DFT results

We ran LAK + Boltzmann transport with a constant mean free path on LuNi₂ Laves phase (r2SCAN-relaxed structure) (remark: the same calculation in r2SCAN missed its lab check) and found that its apparent carrier density from the size of the mean Hall coefficient at 295 K is 3.48 ×10²² cm⁻³ and its Hall mobility at 295 K per nm of mean free path is 1.29 cm²/(V s).
When Pt2Al3 (P-3m1) (r2SCAN structure) is calculated with LAK + Boltzmann transport with a constant mean free path (remark: the same calculation in r2SCAN missed its lab check), the apparent carrier density from the size of the mean Hall coefficient at 295 K is 1.43 ×10²² cm⁻³ and the Hall mobility at 295 K per nm of mean free path is 2.53 cm²/(V s).
We ran HSE06 + Boltzmann transport with a constant mean free path on BaAu₂In₂ (No. 62) (r2SCAN-optimized geometry with lattice parameters b < a < c) (remark: the same calculation in r2SCAN missed its lab check; so anisotropic that a polycrystal's value can lie far from the mean) and found that its apparent carrier density from the size of the mean Hall coefficient at 295 K is 2.14 ×10²² cm⁻³ and its Hall mobility at 295 K per nm of mean free path is 1.47 cm²/(V s).
When Nb₂Se (No. 12) (r2SCAN-optimized geometry with lattice parameters b < c < a) is calculated with r2SCAN with spin–orbit coupling + Boltzmann transport with a constant mean free path (remark: the same calculation in r2SCAN missed its lab check), the apparent carrier density from the size of the mean Hall coefficient at 295 K is 0.945 ×10²² cm⁻³ and the Hall mobility at 295 K per nm of mean free path is 2.47 cm²/(V s).
When Re₂P (No. 62) (r2SCAN-optimized geometry with lattice parameters b < a < c) is calculated with HSE06 + Boltzmann transport with a constant mean free path (remark: the same calculation in r2SCAN missed its lab check), the apparent carrier density from the size of the mean Hall coefficient at 295 K is 6.99 ×10²² cm⁻³ and the Hall mobility at 295 K per nm of mean free path is 0.658 cm²/(V s).
We ran r2SCAN with spin–orbit coupling + Boltzmann transport with a constant mean free path on Th3P4-type La₃Se₄ (r2SCAN-relaxed structure) (remark: the same calculation in r2SCAN missed its lab check; without dispersion, so weakly bound layers or chains may lie too far apart) and found that its apparent carrier density from the size of the mean Hall coefficient at 295 K is 0.634 ×10²² cm⁻³ and its Hall mobility at 295 K per nm of mean free path is 3.76 cm²/(V s).
We ran HSE06 + Boltzmann transport with a constant mean free path on LiLaSn₂ (No. 63) (r2SCAN-relaxed structure, c < a < b) (remark: the same calculation in r2SCAN missed its lab check; so anisotropic that a polycrystal's value can lie far from the mean) and found that its apparent carrier density from the size of the mean Hall coefficient at 295 K is 0.399 ×10²² cm⁻³ and its Hall mobility at 295 K per nm of mean free path is 4.83 cm²/(V s).
When Pd₂PbBi (No. 36) (r2SCAN-optimized geometry with lattice parameters b < a < c) is calculated with r2SCAN + Boltzmann transport with a constant mean free path (remark: this method missed its lab check; the bands' parts of the mean Hall coefficient nearly cancel, so unequal scattering could change even its sign), the apparent carrier density from the size of the mean Hall coefficient at 295 K is 22.0 ×10²² cm⁻³ and the Hall mobility at 295 K per nm of mean free path is 0.140 cm²/(V s).
We ran PBEsol + Boltzmann transport with a constant mean free path on HgTl (No. 221) (r2SCAN-relaxed structure) (remark: the same calculation in r2SCAN missed its lab check) and found that its apparent carrier density from the size of the mean Hall coefficient at 295 K is 2.28 ×10²² cm⁻³ and its Hall mobility at 295 K per nm of mean free path is 3.04 cm²/(V s).
We ran LAK + Boltzmann transport with a constant mean free path on Nb₄N₅ (No. 87) (r2SCAN-relaxed structure) (remark: the same calculation in r2SCAN missed its lab check; so anisotropic that a polycrystal's value can lie far from the mean) and found that its apparent carrier density from the size of the mean Hall coefficient at 295 K is 1.09 ×10²² cm⁻³.
When LiPdGa₂ (No. 225) (r2SCAN-relaxed structure) is calculated with r2SCAN + Boltzmann transport with a constant mean free path (remark: this method missed its lab check), the apparent carrier density from the size of the mean Hall coefficient at 295 K is 4.68 ×10²² cm⁻³ and the Hall mobility at 295 K per nm of mean free path is 1.17 cm²/(V s).
We ran HSE06 + Boltzmann transport with a constant mean free path on Pt₅TlP (No. 123) (r2SCAN-relaxed structure) (remark: the same calculation in r2SCAN missed its lab check) and found that its apparent carrier density from the size of the mean Hall coefficient at 295 K is 0.804 ×10²² cm⁻³ and its Hall mobility at 295 K per nm of mean free path is 2.57 cm²/(V s).
We ran HSE06 + Boltzmann transport with a constant mean free path on Pd5Pb3 (C2/c) (r2SCAN structure, axes c < b < a) (remark: the same calculation in r2SCAN missed its lab check) and found that its apparent carrier density from the size of the mean Hall coefficient at 295 K is 17.9 ×10²² cm⁻³ and its Hall mobility at 295 K per nm of mean free path is 0.196 cm²/(V s).
When Pd5As (C2/m) (r2SCAN structure, axes a < b < c) is calculated with r2SCAN with spin–orbit coupling + Boltzmann transport with a constant mean free path (remark: the same calculation in r2SCAN missed its lab check), the apparent carrier density from the size of the mean Hall coefficient at 295 K is 9.76 ×10²² cm⁻³ and the Hall mobility at 295 K per nm of mean free path is 0.400 cm²/(V s).
When cubic perovskite BaNbO3 (Pm-3m) (r2SCAN structure) is calculated with LAK + Boltzmann transport with a constant mean free path (remark: the same calculation in r2SCAN missed its lab check), the apparent carrier density from the size of the mean Hall coefficient at 295 K is 1.93 ×10²² cm⁻³ and the Hall mobility at 295 K per nm of mean free path is 2.12 cm²/(V s).
When TaMo₂B₂ (No. 127) (r2SCAN-relaxed structure) is calculated with HSE06 + Boltzmann transport with a constant mean free path (remark: the same calculation in r2SCAN missed its lab check), the apparent carrier density from the size of the mean Hall coefficient at 295 K is 2.90 ×10²² cm⁻³ and the Hall mobility at 295 K per nm of mean free path is 2.02 cm²/(V s).